DFT results

We ran r2SCAN meta-GGA on S_Sb (site 6 of 6) in InAl5Sb6 (#8) (1 in every 18 substituted) and found that its cell parameter a is 16.24 Å, its b-axis length is 4.371 Å, its c lattice constant is 10.46 Å, its mean distance between the dopant and its 4 nearest neighbours is 2.533 Å and its per-atom volume change ΔV/V_0 is -1.533 %.
We ran SOGGA on a (010)-oriented surface of Cr2O3 (#71) (5.8 Å thick layer) (remark: not the ground state) and found that its surface energy γ is 1.26 J/m².
When Y2HfP3 (I4/mmm) is calculated with rev-vdW-DF2, the electronic DOS in a window of about ±0.2 eV centered on the Fermi energy is 0.250 states/eV per atom.
When MgSc2Zn (#99) is calculated with OFR2, the electronic DOS in a window of about ±0.4 eV centered on the Fermi energy is 0.951 states/eV per atom.
When NiAg2Ir4 (#8) is calculated with DFT (PBEsol), the electronic DOS in a window of about ±0.4 eV centered on the Fermi energy is 1.163 states/eV per atom.
We ran r²SCAN+rVV10 on neutral V_Na (site 1 of 2) in Na2SrPbCl6 (#146) (supercell of 40 atoms) and found that its net μ_spin per cell is 1 Bohr magnetons and its maximum site-projected spin moment is 0.056 Bohr magnetons.
We ran DFT (PBEsol) on RbGaSbH (P3m1) and found that its hole eff. mass (directional harmonic avg.) is 0.105 mₑ, its G_H is 17.33 GPa, its modulus of elasticity (Hill average) is 42.87 GPa, its second-order elastic constant C11 is 72.09 GPa and its second-order elastic constant C12 is 20.77 GPa.
When Sb_Se in NiCo2Se4 (#141) (1 in every 16 substituted) is calculated with DFT-LDA (remark: doubtful: it includes the strain energy of another functional's geometry), the substitutional energy is 0.81 eV.